Simulation summary

BaMg5As4 (P-3m1) by r2SCAN → bulk over shear modulus 1.93, longitudinal sound speed 4.85 km/s, transverse sound speed 2.68 km/s, mean sound speed 2.99 km/s, Debye temperature 308 K, minimum lattice thermal conductivity 0.68 W/(m K)
GeSb2Se4 (R3m) by r2SCAN+rVV10 → bulk over shear modulus 1.58, longitudinal sound speed 3.42 km/s, transverse sound speed 2.00 km/s, mean sound speed 2.22 km/s, Debye temperature 223 K, minimum lattice thermal conductivity 0.47 W/(m K)
B2 Pu1 Tc1 (Pnma, orthorhombic) by r2SCAN (remark: metallic, and in good metals electrons carry most of the heat) → bulk over shear modulus 1.83, longitudinal sound speed 5.23 km/s, transverse sound speed 2.94 km/s, mean sound speed 3.27 km/s, Debye temperature 418 K, minimum lattice thermal conductivity 1.1 W/(m K)
Ge4 Pt3 V1 Y2 (P-4m2, tetragonal) by r2SCAN (remark: metallic, and in good metals electrons carry most of the heat) → bulk over shear modulus 3.17, longitudinal sound speed 4.41 km/s, transverse sound speed 2.08 km/s, mean sound speed 2.34 km/s, Debye temperature 264 K, minimum lattice thermal conductivity 0.68 W/(m K)
Mg2 Pt3 Sc1 (P4/mmm, tetragonal) by r2SCAN (remark: metallic, and in good metals electrons carry most of the heat) → bulk over shear modulus 3.10, longitudinal sound speed 4.15 km/s, transverse sound speed 1.97 km/s, mean sound speed 2.22 km/s, Debye temperature 261 K, minimum lattice thermal conductivity 0.70 W/(m K)
In3 Ta1 Zr4 (I4/mmm, tetragonal) by r2SCAN (remark: metallic, and in good metals electrons carry most of the heat) → bulk over shear modulus 2.98, longitudinal sound speed 4.34 km/s, transverse sound speed 2.09 km/s, mean sound speed 2.35 km/s, Debye temperature 251 K, minimum lattice thermal conductivity 0.61 W/(m K)
C2H8CdCl2N4S2 (Pmn21) by r2SCAN+rVV10 → bulk over shear modulus 2.00, longitudinal sound speed 3.66 km/s, transverse sound speed 2.00 km/s, mean sound speed 2.23 km/s, Debye temperature 287 K, minimum lattice thermal conductivity 0.80 W/(m K)
Ga1 La1 O4 Sr1 (I4mm, tetragonal) by r2SCAN → bulk over shear modulus 1.96, longitudinal sound speed 6.37 km/s, transverse sound speed 3.51 km/s, mean sound speed 3.91 km/s, Debye temperature 491 K, minimum lattice thermal conductivity 1.3 W/(m K)
In12 Rh1 Y4 (Im-3m, cubic) by r2SCAN (remark: metallic, and in good metals electrons carry most of the heat) → bulk over shear modulus 1.86, longitudinal sound speed 4.00 km/s, transverse sound speed 2.24 km/s, mean sound speed 2.49 km/s, Debye temperature 258 K, minimum lattice thermal conductivity 0.57 W/(m K)
C23H28NO3P (P1) by r2SCAN+rVV10 → bulk over shear modulus 2.47, longitudinal sound speed 3.73 km/s, transverse sound speed 1.91 km/s, mean sound speed 2.14 km/s, Debye temperature 307 K, minimum lattice thermal conductivity 0.97 W/(m K)
O8 Sc1 Se2 V1 (P21/c, monoclinic) by r2SCAN → bulk over shear modulus 1.26, longitudinal sound speed 4.45 km/s, transverse sound speed 2.76 km/s, mean sound speed 3.05 km/s, Debye temperature 380 K, minimum lattice thermal conductivity 0.98 W/(m K)
Pt2SnO6 (C2/m) by r2SCAN+rVV10 → bulk over shear modulus 1.61, longitudinal sound speed 4.29 km/s, transverse sound speed 2.50 km/s, mean sound speed 2.78 km/s, Debye temperature 361 K, minimum lattice thermal conductivity 0.99 W/(m K)
HfZrO4 (I41md) by r2SCAN → bulk over shear modulus 2.89, longitudinal sound speed 5.87 km/s, transverse sound speed 2.86 km/s, mean sound speed 3.21 km/s, Debye temperature 427 K, minimum lattice thermal conductivity 1.3 W/(m K)
Ba1 Mg1 Sn1 Te3 (P21/m, monoclinic) by r2SCAN+rVV10 → bulk over shear modulus 1.44, longitudinal sound speed 2.85 km/s, transverse sound speed 1.71 km/s, mean sound speed 1.89 km/s, Debye temperature 170 K, minimum lattice thermal conductivity 0.32 W/(m K)
Eu1 P2 Ru2 (I4/mmm, tetragonal) by r2SCAN (remark: metallic, and in good metals electrons carry most of the heat) → bulk over shear modulus 1.50, longitudinal sound speed 4.65 km/s, transverse sound speed 2.76 km/s, mean sound speed 3.06 km/s, Debye temperature 351 K, minimum lattice thermal conductivity 0.84 W/(m K)
Ag2HfTe3 (C2/m) by r2SCAN+rVV10 → bulk over shear modulus 2.20, longitudinal sound speed 2.93 km/s, transverse sound speed 1.56 km/s, mean sound speed 1.74 km/s, Debye temperature 172 K, minimum lattice thermal conductivity 0.37 W/(m K)
Bi1 Pd2 Sc5 (I4/mcm, tetragonal) by r2SCAN (remark: metallic, and in good metals electrons carry most of the heat) → bulk over shear modulus 3.67, longitudinal sound speed 4.21 km/s, transverse sound speed 1.88 km/s, mean sound speed 2.12 km/s, Debye temperature 227 K, minimum lattice thermal conductivity 0.57 W/(m K)
Ru5 V1 Zr4 (P4/mmm, tetragonal) by r2SCAN (remark: metallic, and in good metals electrons carry most of the heat) → bulk over shear modulus 2.31, longitudinal sound speed 5.83 km/s, transverse sound speed 3.05 km/s, mean sound speed 3.41 km/s, Debye temperature 399 K, minimum lattice thermal conductivity 1.0 W/(m K)
Rh5 Ti1 Zn4 (P4/mmm, tetragonal) by r2SCAN (remark: metallic, and in good metals electrons carry most of the heat) → bulk over shear modulus 2.38, longitudinal sound speed 5.54 km/s, transverse sound speed 2.88 km/s, mean sound speed 3.22 km/s, Debye temperature 402 K, minimum lattice thermal conductivity 1.1 W/(m K)
La5Sn3 (I4/mcm) by r2SCAN (remark: metallic, and in good metals electrons carry most of the heat) → bulk over shear modulus 2.57, longitudinal sound speed 3.25 km/s, transverse sound speed 1.64 km/s, mean sound speed 1.84 km/s, Debye temperature 170 K, minimum lattice thermal conductivity 0.35 W/(m K)
MgIn3 (P4/mmm) by r2SCAN (remark: metallic, and in good metals electrons carry most of the heat) → bulk over shear modulus 5.73, longitudinal sound speed 2.92 km/s, transverse sound speed 1.10 km/s, mean sound speed 1.25 km/s, Debye temperature 128 K, minimum lattice thermal conductivity 0.34 W/(m K)
Sr2GaBiSb (Pmmn) by r2SCAN+rVV10 (remark: metallic, and in good metals electrons carry most of the heat) → bulk over shear modulus 1.97, longitudinal sound speed 3.10 km/s, transverse sound speed 1.71 km/s, mean sound speed 1.90 km/s, Debye temperature 176 K, minimum lattice thermal conductivity 0.35 W/(m K)
La3PI3 (I4132) by r2SCAN+rVV10 (remark: metallic, and in good metals electrons carry most of the heat) → bulk over shear modulus 1.84, longitudinal sound speed 3.43 km/s, transverse sound speed 1.93 km/s, mean sound speed 2.14 km/s, Debye temperature 196 K, minimum lattice thermal conductivity 0.38 W/(m K)
Rh1 Sn2 (Cmce, orthorhombic) by r2SCAN (remark: metallic, and in good metals electrons carry most of the heat) → bulk over shear modulus 2.19, longitudinal sound speed 4.50 km/s, transverse sound speed 2.40 km/s, mean sound speed 2.68 km/s, Debye temperature 291 K, minimum lattice thermal conductivity 0.69 W/(m K)